Ba2MgB2O6 (space group #166) / r2SCAN+rVV10 / bulk modulus: 105 GPa
K2NaTlF6 (space group Fm-3m) / r2SCAN / bulk modulus: 44 GPa
Mg2Ti3N5 (space group I41/a) / r2SCAN / bulk modulus: 236 GPa
TaPt (space group P4/mmm) / PBE / bulk modulus: 248 GPa
B4AsP3 (space group #156) / r2SCAN / bulk modulus: 162 GPa
BeRuSi (space group #43) / PBE / bulk modulus: 217 GPa
ordered Hf0.5Zr0.5O2 (space group #4) / r2SCAN / bulk modulus: 214 GPa
GaZnNi4P2 (space group #6), nonmagnetic calculation / r2SCAN / bulk modulus: 156 GPa